Computed values

Task: estimate the HSE06 result for tetragonal NbMo2Pt (P4/mmm).
Answer: density of states within about 0.2 eV of the Fermi level 0.792 states/eV per atom and mean Fermi velocity 5.868 10⁵ m/s

Q: What does PET-OMat-S (machine-learned potential) give for tetragonal Ba2SrRuO6 (I4/m) (-1.5% biaxial strain in the (001) plane) (remark: not the ground state)?
A: The energy relative to the unstrained cell is 4.109 meV/atom and the mean in-plane stress, positive in tension is -2.805 GPa.

Q: What does r²SCAN give for triclinic GeB2ZrS3O3 (P1)?
A: The mean electron mass is 1.85 electron masses.

Q: What does GGA-PBEsol give for LuYO3 (P21/m)?
A: The lowest optical phonon at the zone centre (negative if imaginary) is 105.9 cm⁻¹, the mean electronic relative permittivity is 3.850 and the long-wavelength refractive index (mean over directions) is 1.962.

Q: What does MACE-MPA-0 (machine-learned potential) give for trigonal RbHgBiCl6 (P312)?
A: The energy of formation is -1.24 eV per atom.

Q: What does HSE06+D3 give for orthorhombic LiC2N3 (Cmcm)?
A: The volume is 11.3 Å³ per atom.

Q: What does AM05 give for trigonal TaSi2C3 (P3m1) (+2% uniaxial strain along [0001])?
A: The density of states within about 0.2 eV of the Fermi level is 0.421 states/eV per atom, the energy relative to the unstrained cell is 5.871 meV/atom and the uniaxial stress, positive in tension is 7.882 GPa.

Task: estimate the MACE-MPA-0+D3(BJ) (machine-learned potential) result for rhombohedral zirconium disulfide (ZrS2) (R-3m) (+3% biaxial strain in the (0001) plane).
Answer: energy relative to the unstrained cell 18.82 meV/atom and mean in-plane stress, positive in tension 4.081 GPa

Task: estimate the PET-MAD-S 1.6 (machine-learned potential) result for MgCN2 (R-3m) (-3% uniaxial strain along [11-20]).
Answer: mean lattice thermal conductivity at 300 K 25.89 W/(m K), lattice thermal conductivity across the c axis at 300 K 25.11 W/(m K), lattice thermal conductivity along the c axis at 300 K 27.45 W/(m K) and mean lattice thermal conductivity at 300 K with a single isotope of each element 26.81 W/(m K)

Task: estimate the GGA-PBEsol result for tetragonal magnesium germanium phosphide (MgGeP2) (P-4m2).
Answer: volume 21.8 Å³ per atom

Q: What does GGA-PBEsol give for cubic Y6AlSnC2 (Fm-3m)?
A: The volume is 22.6 Å³ per atom.

Q: What does GGA-PBEsol give for tetragonal La2MgZnN (P4/mmm)?
A: The density of states within about 0.2 eV of the Fermi level is 0.724 states/eV per atom.

Task: estimate the GGA-PBEsol result for cubic Ra2YSbO6 (Fm-3m).
Answer: static permittivity 20.7

Q: What does PET-OMAD-S (machine-learned potential) give for cubic ScTiAl6 (Fm-3m)?
A: The bulk modulus is 92 GPa.

Q: What does GGA-PBEsol give for YMoGe (P4/nmm) (remark: without LO-TO splitting)?
A: The top optical phonon is 254 cm⁻¹.

Q: What does r²SCAN+rVV10 give for orthorhombic NiCu3 (Cmmm)?
A: The density of states within about 0.2 eV of the Fermi level is 0.505 states/eV per atom, the mean Fermi velocity is 4.964 10⁵ m/s, the Drude plasma energy (mean over directions) is 6.148 eV, the resistivity times mean free path, ρλ (mean over directions) is 7.945 10⁻¹⁶ Ω m² and the energy relative to the I4/mmm structure is -5.06 meV/atom.